{"compound": "Ru(dmbd)(CO)3 adsorbed on Ru(0001) precovered with 7.5 H per nm²", "system": "1.59 nm² cell, dmbd: 2,3-dimethylbutadiene", "method": "rev-vdW-DF2", "remark": "a ligand is bound by another atom than usual", "Bader net charge Q_ads [e]": -0.99, "adsorbate-induced work function change [eV]": -0.42, "highest-frequency harmonic mode of the adsorbate [cm^-1]": 3134}
{"compound": "(010) surface of fluorinated β-Ga2O3, 11.6 F atoms/nm²", "system": "reaction Ga(SCH3)* + 2 F* → Ga vacancy + GaF2(SCH3)(g) at a top Ga atom (originally bonded to 3 F and 2 O), 1.37 nm² surface cell", "method": "rev-vdW-DF2//r2SCAN+rVV10", "remark": "not checked against measurements; the surface is metastable, as it has a lower form", "etch product desorption energy [eV]": 4.60}
{"compound": "amorphous phase of In-Ga-Zn-O with 3:1:1 cation stoichiometry", "system": "O atom (bonded to 3 In; 2.07 Å from the defect) at interstitial H (charge +1; as a hydroxyl; nearest metals In at 2.6 Å, In at 2.7 Å, Zn at 2.9 Å, In at 2.9 Å and In at 3.1 Å)", "method": "DFT (r2SCAN)", "remark": "such values missed their lab check; a learned potential made the glass", "C_Q (e²qQ/h) of ¹⁷O [MHz]": 5.35, "electric field gradient asymmetry parameter": 0.30}
{"compound": "aqueous oxidation of the Si-H bond of Si(NH2)3-H (a cluster model of hydrogen-rich nitride or polysilazane) by peracetic acid", "system": "microsolvated by 3 additional H2O, c(etchant) = 1 mol/L, oxidation in multiple steps", "method": "PBE0-D3(BJ)/SMD//B3LYP-D4", "remark": "this method missed its lab check", "G_rel of the reactant complex (RC) at 25 °C, with the infinitely separated reactants set to zero [kJ mol⁻¹]": 4.5, "ΔG of the adduct intermediate with respect to the separate reactants at 25 °C [kJ mol⁻¹]": -25.8, "relative Gibbs energy of TS2 at 25 °C (forming H–O, breaking Si–H and O–O, separated reactants = 0) [kJ mol⁻¹]": 10.9, "G(product complex) − G(separated reactants) at 25 °C [kJ mol⁻¹]": -516.1}
{"compound": "a-InGaZnO4 (cooling rate 270 K/ps)", "system": "O atom (bonded to 1 In and 2 Ga; to 1 In and 3 Ga without the defect; 2.96 Å from the defect) at interstitial H (charge +1; as a hydroxyl; nearest metals Ga at 2.5 Å, Ga at 2.6 Å, Ga at 2.7 Å, In at 2.8 Å and Zn at 2.8 Å)", "method": "LAK on r2SCAN geometries", "remark": "such values missed their lab check; a learned potential made the glass", "C_Q (e²qQ/h) of ¹⁷O [MHz]": 3.68}
{"compound": "C49 TiSi2", "space_group": "Cmcm", "system": "r2SCAN structure, axes a < c < b", "method": "DFT (r2SCAN)", "Sharvin conductance per unit area through the (001) plane [×10¹⁵ S/m²]": 0.375, "Sharvin conductance per unit area through the (100) plane [×10¹⁵ S/m²]": 0.362, "Sharvin conductance per unit area through the (010) plane [×10¹⁵ S/m²]": 0.218, "Sharvin conductance per unit area through the (110) plane [×10¹⁵ S/m²]": 0.356, "Sharvin conductance per unit area through the (101) plane [×10¹⁵ S/m²]": 0.379, "Sharvin conductance per unit area through the (011) plane [×10¹⁵ S/m²]": 0.368}
{"compound": "a single W adatom on Ta(110) with Al in a quarter of its top layer", "method": "r2SCAN+rVV10", "remark": "the added element's arrangement is assumed", "nearest-neighbour distance to Ta at the saddle point for the most facile hop [Å]": 2.41, "height above the topmost atom of the clean surface at the saddle point of the lowest-barrier hop [Å]": 1.70, "net Bader charge at the saddle point of the lowest-energy hopping path [e]": -1.08, "size of the adatom's Hirshfeld spin moment at the activated state of the easiest hop [μB]": 1.04}
{"compound": "SiCH3 adsorbed on Si-terminated tetragonal MoSi2(112)", "method": "optB88-vdW//rev-vdW-DF2", "remark": "the same calculation in rev-vdW-DF2 missed its lab check; the surface itself rearranges", "formation energy referenced to gas-phase CH4, SiH4 and H2 [eV]": -0.01}